We ran DFT (LDA) on MgZn2O3 (P63mc) (remark: doubtful: it includes the strain energy of another functional's geometry) and found that its formation energy is -2.00 eV/atom.
We ran PET-OMat-S (machine-learned potential) on AgAuPd2In8 (P422) and found that its formation energy is -0.23 eV/atom.
When ZnSiSb2 (P4/mmm) is calculated with DFT-PBEsol, the formation energy is 0.34 eV/atom.
When ordered InGa0.5Al0.5S3 (R3) (R3 configuration, 88% heteroatomic pairs) is calculated with PET-OMAD-S (machine-learned potential), the formation energy is -0.68 eV/atom.
We ran PET-MAD-S 1.6 (machine-learned potential) on InAuPdSn (P3m1) and found that its formation energy is -0.36 eV/atom.
When YInN2 (C2/m) (chemically ordered, C2/m) is calculated with DFT-PBE (remark: doubtful: it includes the strain energy of another functional's geometry), the formation energy is -0.68 eV/atom.
We ran DFT-PBEsol on Cd6TeS2Se3 (Cm) and found that its formation energy is -0.45 eV/atom.
When ordered Si2.5Ge0.5C2 (R3m) is calculated with DFT (LDA), the formation energy is 0.00 eV/atom.
We ran PET-OMat-S (machine-learned potential) on Au3Al2GaTe6 (Cm) and found that its formation energy is -0.22 eV/atom.
We ran DFT-PBEsol on CaPb2Ti3O9 (P4mm) and found that its formation energy is -2.68 eV/atom.
We ran SevenNet-l3i5 (machine-learned potential) on PbSnCO (P3m1) (remark: doubtful: it includes the strain energy of another functional's geometry) and found that its formation energy is -0.01 eV/atom.
We ran PET-MAD-S 1.6 (machine-learned potential) on AsGaSe2Te (R3m) (remark: doubtful: it includes the strain energy of another functional's geometry) and found that its formation energy is -0.18 eV/atom.
We ran DFT-r2SCAN on moissanite-6H (SiC) (remark: doubtful: it includes the strain energy of another functional's geometry) and found that its formation energy is -0.36 eV/atom. Experimentally, it has a formation enthalpy of -65.2 kJ/mol (6H, 298 K).
When ordered In0.5Ga0.5Sb (P3m1) is calculated with DFT-PBE, the formation energy is -0.11 eV/atom.
When NaLiTe (Pnma) is calculated with LAK (remark: doubtful: it includes the strain energy of another functional's geometry), the formation energy is -1.07 eV/atom.
When YAlN2 (P3m1) is calculated with SevenNet-0 (machine-learned potential), the formation energy is -1.24 eV/atom.